According to r2SCAN, MgPt3Si4Sr2 (P-4m2) has a reflectance at 450 nm of 41 %, a reflectance at 550 nm of 52 %, a reflectance at 633 nm of 60 % and a reflectance at 650 nm of 62 %.
According to r2SCAN, CaGa3Ni (Cmcm) has a reflectance at 450 nm of 50 %, a reflectance at 550 nm of 55 %, a reflectance at 633 nm of 60 % and a reflectance at 650 nm of 60 %.
According to r2SCAN+rVV10, Ba2GaPd (R3m) has a reflectance at 450 nm of 42 %, a reflectance at 550 nm of 61 %, a reflectance at 633 nm of 61 % and a reflectance at 650 nm of 61 %.
At the r2SCAN level, Ca2RuZn2 (Immm) shows a reflectance at 450 nm of 57 %, a reflectance at 550 nm of 55 %, a reflectance at 633 nm of 54 % and a reflectance at 650 nm of 55 %.
At the r2SCAN level, CaPtGa3 (I4mm) shows a reflectance at 450 nm of 53 %, a reflectance at 550 nm of 71 %, a reflectance at 633 nm of 71 % and a reflectance at 650 nm of 71 %.
At the r2SCAN level, IrNiRh2 (P4mm) shows a reflectance at 450 nm of 75 %, a reflectance at 550 nm of 79 %, a reflectance at 633 nm of 80 % and a reflectance at 650 nm of 80 %.
At the r2SCAN level, La2TiIr4Ge3 (P-4m2) shows a reflectance at 450 nm of 48 %, a reflectance at 550 nm of 46 %, a reflectance at 633 nm of 45 % and a reflectance at 650 nm of 44 %.
According to r2SCAN+rVV10, ClLa4P2Se (P2/m) has a reflectance at 450 nm of 22 %, a reflectance at 550 nm of 12 %, a reflectance at 633 nm of 9 % and a reflectance at 650 nm of 14 %.
At the r2SCAN level, AlHf2Mo (P4/mmm) shows a reflectance at 450 nm of 54 %, a reflectance at 550 nm of 50 %, a reflectance at 633 nm of 46 % and a reflectance at 650 nm of 46 %.
At the r2SCAN level, Mg2Pt3Sc (P4/mmm) shows a reflectance at 450 nm of 56 %, a reflectance at 550 nm of 63 %, a reflectance at 633 nm of 67 % and a reflectance at 650 nm of 67 %.
At the r2SCAN level, Au6GaSn (R-3) shows a reflectance at 450 nm of 69 %, a reflectance at 550 nm of 70 %, a reflectance at 633 nm of 69 % and a reflectance at 650 nm of 69 %.
According to r2SCAN, As4AuLa2Pt3 (P-4m2) has a reflectance at 450 nm of 48 %, a reflectance at 550 nm of 47 %, a reflectance at 633 nm of 43 % and a reflectance at 650 nm of 43 %.